DFT results

ordered Hf0.5Ti0.5SSe (P2/m); r²SCAN+D3(BJ); a 5.987 Å; cell length b 3.589 Å; lattice parameter c 6.211 Å; ρ 5.581 g cm⁻³; average nearest-neighbour interatomic distance 2.499 Å; conventional-cell β 91.36 degrees
zinc-blende iron mononitride(110) surface, 9.0 Å thick layer; r2SCAN; theoretical band-gap energy 0.00 eV
Sb2Te3 (antimony telluride) (R-3m), (0001) biaxial strain, ε∥ = -1%; revPBE+D3(BJ); theoretical occupied-unoccupied gap 0.030 eV
ZrO2 (zirconia) (P4_2/nmc), (100) facet, 5.4 Å thick layer; vdW-DF; IP 5.11 eV
CuNi2Ru2(001) surface (C2/m), 10.8 Å thick layer; PBE; E_vac − EF 5.06 eV
SnMoSi(0001) surface (P3_212), 11.7 Å thick layer; vdW-DF-cx (remark: doubtful: it includes the strain energy of another functional's geometry); specific surface energy 1.55 J/m²
dhcp La (P63/mmc); AM05; density of electronic states g(E) within roughly 0.2 eV on either side of the Fermi level 1.483 states/eV per atom
TiZrHfN3 (P3m1), F_N center (next to 3 Ti and 3 Zr), 1 in every 12 substituted; PBE (remark: doubtful: it includes the strain energy of another functional's geometry); substitution energy 0.22 eV
zinc-blende copper(I) bromide; AM05; vL (polycrystal) 3.475 km s⁻¹; transverse sound velocity vt of the polycrystalline aggregate 1.455 km s⁻¹; θD from the mean sound velocity 173.1 K [observed: longitudinal speed of sound 3.33 km/s (single crystal, low temperature, resonant Brillouin scattering), Debye temperature 207 K (300 K)]
alpha-GeSe (Pnma); GLLB-SC (remark: doubtful); directionally averaged hole effective mass (harmonic mean) 0.356 m₀
CuInTe2 (copper indium telluride) (I-42d); PBE (remark: doubtful: it includes the strain energy of another functional's geometry); formation energy from the elements -0.26 eV/atom [observed: formation enthalpy -107.1 kJ/mol]
ordered Sn0.125Si0.375Ge0.5 (R3m), neutral Va_Ge center (site 1 of 4), 32-site supercell; revPBE; density of electronic states g(E) within roughly 0.4 eV on either side of the Fermi level 0.172 states/eV per atom